Simulation summary

We ran r2SCAN+rVV10 on TaWTeSe3 in Pm and found that its sizes of spin moments (with spin-orbit coupling, W) is 0.17 μB.

When Co3MgNiO8 in #166 is calculated with r2SCAN+U, the energy above hull is 107 meV/atom and the density is 4.72 g/cm³.

We ran r²SCAN on AcBa2F8Rb in #119 and found that its electrons per atom (filled shells, Rb 4p) is 6.0, its band centre from the valence band top (filled shells, Rb 4p) is -6.21 eV, its electrons per atom (filled shells, Ba 5p) is 5.9, its band centre from the valence band top (filled shells, Ba 5p) is -8.11 eV, its electrons per atom (filled shells, Ac 6d) is 0.8 and its band centre from the valence band top (filled shells, Ac 6d) is -1.30 eV.

We ran r²SCAN on B3MoTi in #63 (remark: metallic, and in good metals electrons carry most of the heat) and found that its bulk over shear modulus is 1.22, its longitudinal sound speed is 9.78 km/s, its transverse sound speed is 6.11 km/s, its mean sound speed is 6.73 km/s, its Debye temperature is 956 K and its minimum lattice thermal conductivity is 2.8 W/(m K).

We ran r²SCAN on InIr2Ti in #139 and found that its formation energy is -0.67 eV/atom.

When AlGeTa in #22 is calculated with r²SCAN, the interband ε2 (0.5 eV) is 20, the interband ε2 (0.75 eV) is 22, the interband ε2 (1 eV) is 19, the interband ε2 (1.25 eV) is 17, the interband ε2 (1.5 eV) is 19 and the interband ε2 (2 eV) is 22.

We ran r²SCAN on N2SrZr in #122 and found that its hole mass (in the ab plane) is 1.0 m_e and its hole mass (along c) is 4.1 m_e.

We ran r2SCAN+U on F5MgMn in #2 and found that its electron mass (at 10° from [110]) is 1.5 m_e and its electron mass (at 13° from [1−10]) is 4.7 m_e.

In experiments on Nd2SiO4Se (Pbcm), the density is 6.246 g/cm³ (orthorhombic, 111 K, X-ray density). We ran r²SCAN on Nd2SiO4Se in Pbcm (remark: 4f levels left out) and found that its energy above hull is 0.0 meV/atom and its density is 6.18 g/cm³.

We ran r²SCAN on BaCu2P4 in #70 and found that its elastic constant (C11) is 155 GPa, its elastic constant (C12) is 42.2 GPa, its elastic constant (C13) is 44.6 GPa, its elastic constant (C22) is 141 GPa, its elastic constant (C23) is 57.7 GPa and its elastic constant (C33) is 143 GPa.

When Mn2TaTe3 in #11 is calculated with r2SCAN+rVV10, the mean Bader basin volume (Mn) is 13.8 Å³, the mean Bader basin volume (Ta) is 17.0 Å³ and the mean Bader basin volume (Te) is 36.0 Å³.

We ran r2SCAN+rVV10 on RbCdI3·H2O in #9 and found that its formation energy is -1.09 eV/atom.

When Co5PdPt2 in #139 is calculated with r²SCAN, the states at the Fermi level is 0.94 per eV per atom.

When Au2Ca3La in #26 is calculated with r²SCAN, the colour CIELAB (L*) is 83, the colour CIELAB (a*) is 0.00, the colour CIELAB (b*) is 3 and the colour CIELAB (C*) is 3.

When Co5CrIr6 in #71 is calculated with r²SCAN, the magnetic moment is 0.89 μB/atom.

We ran r²SCAN on Zn4Zr5 in #193 and found that its states at the Fermi level is 0.68 per eV per atom.